First-principles data

Within r2SCAN+rVV10, I41/amd ZrSiO4(110) on P63/mmc BaAgSb(10-10) is found to have an interfacial work of separation of 0.35 J/m^2, a shortest film–substrate distance of 2.31 Å and an interface dipole potential step ΔV of 0.24 eV.
Within r2SCAN+rVV10, tetragonal TaO2(100)/chalcopyrite AgAlTe2(101) (remark: this method failed a lab check: work of separation) is found to have an interfacial work of separation of 0.58 J/m^2.
Within r2SCAN+rVV10, Ti(0001) deposited on rock salt-structured KBr(110) (remark: this method failed a lab check: a work of adhesion's change between two substrates) is found to have an interfacial work of separation of 0.69 J/m^2, an adhesion work (no more than twice the surface energy of the metal) of 0.69 J/m^2 and a Young contact angle θY of 135 deg.
bcc Cs(110)/orthorhombic NiGe(101) was studied in r2SCAN+rVV10, where its interfacial work of separation equals 1.04 J/m^2, its shortest film–substrate distance equals 3.37 Å and its contact potential difference Φ(Cs) − Φ(NiGe) equals -2.85 eV.
I41/amd YSi2(001) on P63/mmc MoSe2(0001) was studied in r2SCAN+rVV10 (remark: this method failed a lab check: work of separation), where its interfacial work of separation equals 0.35 J/m^2.
Within r2SCAN+rVV10, I-4 ZnAl2Te4(100) on F-43m InP(100) is found to have an interfacial work of separation of 0.75 J/m^2, a shortest film–substrate distance of 2.27 Å and an interface dipole potential step ΔV of 0.20 eV.
Within r2SCAN+rVV10, Pnma Sr3SiO(010) on Pm-3m KHgF3(100) is found to have an interfacial work of separation of 3.52 J/m^2, a shortest film–substrate distance of 2.29 Å and an interface dipole potential step ΔV of -1.54 eV.
Within r2SCAN+rVV10, tetragonal CoPt(100)/cubic Ag2O(110) (remark: this method failed a lab check: work of separation) is found to have an interfacial work of separation of 2.87 J/m^2.
cubic TmAu(110)/tetragonal Ta5Si3(110) was studied in r2SCAN+rVV10, where its interfacial work of separation equals 3.21 J/m^2, its shortest film–substrate distance equals 2.87 Å and its contact potential difference Φ(TmAu) − Φ(Ta5Si3) equals -0.57 eV.
zircon-type ZrSiO4(100)/h-YInO3(10-10) was studied in r2SCAN+rVV10, where its interfacial work of separation equals 1.68 J/m^2, its shortest film–substrate distance equals 2.04 Å and its interface dipole potential step ΔV equals 1.66 eV.
Within r2SCAN+rVV10, orthorhombic SrCaSn(001)/hexagonal WSe2(0001) is found to have an interfacial work of separation of 0.58 J/m^2, a shortest film–substrate distance of 3.02 Å and an interface dipole potential step ΔV of -1.34 eV.
Within r2SCAN+rVV10, rhombohedral Y2C(0001)/orthorhombic CaSc2O4(100) (remark: this method failed a lab check: work of separation) is found to have an interfacial work of separation of 0.78 J/m^2.